Formula & Functional & Energy relative to the R3m structure [meV/atom] \\
\hline
zincblende MgTe & PET-MAD-S 1.6+D3(BJ) (machine-learned potential) & -0.20 \\
cubic perovskite SnHfO3 & RPA@r²SCAN & 155.7 \\